Computed values

compound & symmetry & method & electron band mass [m0] \\
\hline
trigonal Ca₂CdO₃ & P3̄m1 & WC & 0.38 \\